Computed values

- AgTi4 (space group I4/mmm), +1.5% shear strain between [100] and [001]: GGA-PBEsol lowest optical phonon frequency at Γ (imaginary shown as negative) 96.87 1/cm
- rhombohedral NiHgF$_6$ (space group R$\bar{3}$): PBEsol+U hole eff. mass (directional harmonic avg.) 3.154 m_e
- orthorhombic TiV$_2$Ga$_3$ (space group Cmmm), -2.4% uniaxial strain along [010]: HSE06 atomic volume 14.2 Å3/atom
- half-Heusler ScAuSn (space group F-43m): HSE06 calculated smallest direct gap 1.732 eV
- tetragonal HfZrIr$_2$As$_2$ (space group P$\bar{4}$m2): r2SCAN+rVV10 atomic volume 18.8 Å3/atom
- hexagonal AgRu$_2$ (space group P6$_3$/mmc): GGA-PBEsol intrinsic resistivity at 300 K 24.7 micro-ohm cm
- orthorhombic Al$_4$InP$_3$Se$_3$ (space group Pmm2), on the lattice of Al4GaP3Se3: r2SCAN+D3(BJ)-ATM lowest optical phonon frequency at Γ (imaginary shown as negative) 50.17 1/cm, mean electronic dielectric constant ε$_∞$ 6.726, zero-frequency electronic refractive index (directional average) 2.593
- hexagonal RbIn$_2$TlSe$_4$ (space group P$\bar{6}$m2): r²SCAN (remark: without LO-TO splitting) top zone-centre optical mode 206 1/cm
- HgBeC4N4S4 (space group I-4): GGA-PBEsol lowest optical phonon frequency at Γ (imaginary shown as negative) 35.39 1/cm, mean electronic dielectric constant ε$_∞$ 3.571, zero-frequency electronic refractive index (directional average) 1.890, birefringence n$_∥$ − n$_⊥$ relative to the optic axis -0.168
- orthorhombic ZrNb$_2$CN$_2$ (space group Imm2): PET-OMat-S (machine-learned potential) formation enthalpy -1.08 eV atom⁻¹
- tetragonal thallium(I) tungstate (space group I$\bar{4}$2m): HSE06 calculated smallest direct gap 4.566 eV
- orthorhombic Mo$_2$PtCu (space group Pmm2): PBEsol+DMFT highest long-lived on-site d-electron moment in the paramagnetic (PM) phase 0.121 μ_B, maximum short-time (τ = 0) d-shell moment 1.760 μ_B, ratio of the quasiparticle effective mass to the band mass 1.098
- MgCdZn2O4 (space group I-4m2): r²SCAN cell length a 4.437 Å, lattice parameter c 8.673 Å, volumetric mass density 6.448 g/cc, average nearest-neighbor distance 2.114 Å, minimum distance from Cd to its nearest neighbors 2.218 Å, maximum distance from Cd to its first-shell neighbors 2.313 Å
- Ga2Al2B2Sb5P (space group C2): HSE06 calculated bandgap energy 0.50 eV
- WMoSe4 (space group Cm): HSE06+D3 lowest optical phonon frequency at Γ (imaginary shown as negative) 107.0 1/cm
- tetragonal STO (space group I4/mcm), +1.2% shear strain between [110] and [001]: r2SCAN+rVV10 strain energy 0.542 meV per atom, tangential stress 1.254 GPa
- cubic Pd$_4$Al$_3$In$_5$ (space group P$\bar{4}$3m): r²SCAN volumetric mass density 7.409 g/cc, average nearest-neighbor distance 2.676 Å, cell length a 6.234 Å, mean Al–neighbor distance (4 nearest neighbors) 2.676 Å, mean In–neighbor distance (4 nearest neighbors) 2.714 Å
- In2Ga2S3Se (space group Cm), +1% biaxial strain in the (100) plane: HSE06+D3(BJ) calculated smallest direct gap 1.614 eV, strain energy 1.656 meV per atom, average of the two in-plane principal stresses (tension taken as positive) 1.095 GPa
- trigonal Cd$_3$ZnSTe$_3$ (space group P3m1): r2SCAN+SOC conduction-band effective mass 0.11 m_e
- tetragonal Al$_2$S$_2$Se (space group I4$_1$md): GGA-PBEsol elastic-constant Debye temperature T$_D$ 306.0 K
- tetragonal Na$_2$InGaS$_4$ (space group I$\bar{4}$): optB88-vdW conduction-band effective mass 0.28 m_e
- rhombohedral Cd$_3$HgS$_2$Se$_2$ (space group R3m), +1% biaxial strain in the (10-10) plane: Stillinger-Weber (force field) (remark: without LO-TO splitting) top zone-centre optical mode 354 1/cm
- orthorhombic magnesium sesquicarbide (space group Pnnm), -2.4% biaxial strain in the (001) plane: LDA ε(0) 10.2
- tetragonal VTl$_2$F$_4$ (space group I4/mmm), +0.8% biaxial strain in the (001) plane: GGA-PBEsol (remark: without LO-TO splitting) top zone-centre optical mode 443 1/cm